Simulation summary

- an extra Ag atom in amorphous GeSe2, Fermi level at mid-gap: DFT-r2SCAN (remark: not checked against measurements; a learned potential made the glass; no lower charge was tried; the guest binds to a flaw of the glass in some cells) minimum-energy charge state q -1 e
- bixbyite In2O3 [Ia-3], zinc-on-indium substitution paired with a magnesium-on-indium substitution, charge -1, spin 1/2, on the In site with 6 O at a mean 2.18 Å and the In site with 6 O at a mean 2.19 Å, about C1 symmetry, nucleus: O with 1 Zn at 2.10 Å, 1 Mg at 2.12 Å and 2 In at 2.14 to 2.20 Å, 2.87 Å from the atom with the most spin: DFT-HSE06 (remark: this charge is never the stable one) Fermi contact hyperfine coupling a_iso of ¹⁷O -6.66 MHz, electron–nuclear dipolar coupling constant T for ¹⁷O (A∥ = A_iso + 2T) -6.71 MHz, ¹⁷O quadrupolar coupling constant C_Q -2.53 MHz, electric field gradient asymmetry parameter 0.65, net spin within the atom's Voronoi cell 0.038 electrons, s-projected spin magnetization within the atom's PAW sphere 0.001 electrons
- Na-for-Zr substitution in amorphous Ni50Zr50, site-averaged: PBEsol on r2SCAN geometries (remark: the same calculation in r2SCAN missed its lab check; a learned potential made the glass; only 1 site gave a value; sites were chosen for an easy hop of the host's atom) Q − Q_self for the vacancy hop, with Zr as the self-diffusing atom (barrier difference less binding) -0.21 eV
- V_O + N near the Al2O3/Ge(001) interface, 0.4 Å deep in a-Al2O3 from interface 1 (top (001) surface of Ge): DFT-HSE06 (remark: one site in one model) net spin moment, q = -1 0.00 Bohr magnetons, shortest bond length of the N atom, to Ge, charge state -1 1.829 Å, IAO partial charge on N (charge state -1) -0.97 e
- GaN, fluorine in an interstitial position paired with an iron-on-gallium substitution, charge -1, spin 5/2, about Cs symmetry, nucleus: Ga with 4 N at 1.90 to 1.96 Å, 3.2 Å from the atom with the most spin, mean of 2 alike: DFT-HSE06 ⁶⁹Ga nuclear quadrupole coupling eQV_zz/h -10.0 MHz, electric field gradient asymmetry parameter 0.53, net spin within the atom's Voronoi cell 0.007 electrons, s-projected spin magnetization within the atom's PAW sphere 0.001 electrons, integrated p spin density inside the atomic PAW sphere 0.003 electrons, integrated d spin density inside the atomic PAW sphere 0.004 electrons
- amorphous Ga-Zn-O with Ga:Zn = 1:2, Zn atom (bonded to 3 O; to 4 O without the defect; 2.52 Å from the defect) at an O vacancy holding one H (charge +1; as H on metal; the missing O was bonded to 1 Ga and 3 Zn; nearest metals Ga at 1.9 Å, Zn at 2.0 Å, Zn at 2.5 Å, Zn at 2.6 Å and Zn at 3.5 Å): DFT-r2SCAN (remark: such values missed their lab check; a learned potential made the glass) C_Q (e²qQ/h) of ⁶⁷Zn 42.0 MHz, quadrupolar asymmetry parameter η_Q 0.60
- AlAs, tellurium-on-arsenic substitution paired with a silicon-on-aluminum substitution, ground-state structure at each charge state q: DFT-r2SCAN (remark: the pair may not be bound; not checked against measurements) relaxation volume at charge +2, Fermi level at the top of the valence band 9.1 Å3, relaxation volume for q = +2, E_F at the CBM 2.8 Å3, strain derivative of the defect formation energy, dE_f/dε, for biaxial tension in the (001) plane, q = +2, E_F at the VBM -45 meV/%, strain derivative of the defect formation energy for uniaxial stress along [110] (tensile strain positive), charge state +2, E_F at the VBM, minimum over defect orientations -25 meV/%, formation energy change per unit tensile strain under [110] uniaxial stress, highest value over orientations, q = +2, E_F at the valence band maximum -19 meV/%
- Si, chromium in an interstitial position paired with a substitutional gold dopant, total magnetic moment 2 μB for q = +1 and 3 μB for q = 0: DFT-r2SCAN (remark: may be a broken-symmetry spin state; such values missed their lab check) reorganisation energy λ for q = +1, starting at the q = 0 equilibrium geometry 0.06 eV, S_HR in charge state +1, from the geometry of charge state 0 2.2, effective phonon energy ħΩ in charge state +1, along the +1/0 configuration coordinate 27 meV, reorganisation energy λ for q = 0, starting at the q = +1 equilibrium geometry 0.06 eV, S_HR in charge state 0, from the geometry of charge state +1 2.2, effective phonon energy ħΩ in charge state 0, along the +1/0 configuration coordinate 28 meV